DFT results

porous organosilicate glass (SiCOH) with two methyl groups to three Si (modelled as Si27C18O45H54), reaction Si-O + H2O → Si-OH + H-O of one molecule with one Si-O bond, at one 1.61 Å bond picked for a low transition state, with the attacked Si bonded to 4 O, and the leaving O to 2 Si at an angle of 148° to the bond by r²SCAN+rVV10 (remark: not checked against measurements; the glass is a bond-switching model) → initial-state energy (molecule next to the bond) referenced to the free gas and the bare glass -0.39 eV
non-crystalline SiC hydrogenated to 42 at.% H (cell formula Si$_{40}$C$_{44}$H$_{60}$), reaction Si-CH3 + HF → Si-F + CH4 of one molecule with one Si-CH3 bond, attack at Si in 4-fold C coordination, breaking a typical 1.88 Å bond to C, which has 3 H and 1 Si nearest neighbors and bond angles of 106°, 108° and 120° with that bond by PBE0-D3(BJ) on r²SCAN+rVV10 geometries (remark: not checked against measurements; the glass is a bond-switching model) → initial-state energy (molecule next to the bond) referenced to the free gas and the bare glass -0.24 eV
BPSG with an atomic ratio B:P:Si = 3:2:14 (modeled as Si$_{28}$B$_6$P$_4$O$_{75}$), reaction P-O + HF → P-F + H-O of one molecule with one P-O bond, at a representative 1.56 Å P–O bond, attacked P coordinated by 4 O, leaving O by 1 P and 1 Si, P–O–Si angle 151° by PBE0-D3(BJ) on r²SCAN+rVV10 geometries (remark: not checked against measurements; the glass is a bond-switching model) → initial-state energy (molecule next to the bond) referenced to the free gas and the bare glass -0.44 eV
fluorosilicate glass (SiOF) with 7% F (modelled as Si36F8O68), reaction Si-O + NH3 → Si-NH2 + H-O of one molecule with one Si-O bond, at one 1.61 Å bond picked for a low transition state, with the attacked Si bonded to 1 F and 3 O, and the leaving O to 2 Si at an angle of 135° to the bond by r²SCAN on r²SCAN+rVV10 geometries (remark: not checked against measurements; the glass is a bond-switching model; other bonds change too) → initial-state energy (molecule next to the bond) referenced to the free gas and the bare glass -0.23 eV
densified amorphous SiO2, reaction Si-O + HF → Si-F + H-O of one molecule with one Si-O bond, at one 1.63 Å bond picked as typical, with the attacked Si bonded to 4 O, and the leaving O to 2 Si at an angle of 131° to the bond by PBE0-D3(BJ) on r²SCAN+rVV10 geometries (remark: not checked against measurements; the glass is a bond-switching model) → initial-state energy (molecule next to the bond) referenced to the free gas and the bare glass -0.23 eV
a-SiCN:H (21 at.% H, Si$_{46}$N$_{32}$C$_{26}$H$_{28}$), reaction Si-H + H2O → Si-OH + H2 of one molecule with one Si-H bond, at one 1.49 Å bond picked for a low transition state and for a low product, with the attacked Si bonded to 1 H and 3 N, and the leaving H to 1 Si by rev-vdW-DF2 on r²SCAN+rVV10 geometries (remark: not checked against measurements; the glass is a bond-switching model; this glass's gap and easiest reactions may be those of defects) → initial-state energy (molecule next to the bond) referenced to the free gas and the bare glass -0.65 eV
InGaZnO$_4$ (amorphous), reaction Ga-O + H2 → Ga-H + H-O of one molecule with one Ga-O bond, at one 1.89 Å bond between the attacked Ga (bonded to 5 O) and the leaving O (bonded to 2 Ga and 1 Zn, at 96° and 149° to the bond), selected for its low transition state by PBE0-D3(BJ) on r²SCAN+rVV10 geometries (remark: not checked against measurements; a learned potential made the glass; other bonds change too; the search is unsure in glasses with a metal) → initial-state energy (molecule next to the bond) referenced to the free gas and the bare glass 0.80 eV
TiO$_2$ (amorphous), reaction Ti-O + H2O → Ti-OH + H-O of one molecule with one Ti-O bond, representative scissile bond of 1.77 Å, attacked Ti center 6-fold coordinated by O, departing O 2-fold by Ti with a bond angle of 155° by rev-vdW-DF2 on r²SCAN+rVV10 geometries (remark: not checked against measurements; a learned potential made the glass; other bonds change too; the search is unsure in glasses with a metal) → initial-state energy (molecule next to the bond) referenced to the free gas and the bare glass 0.35 eV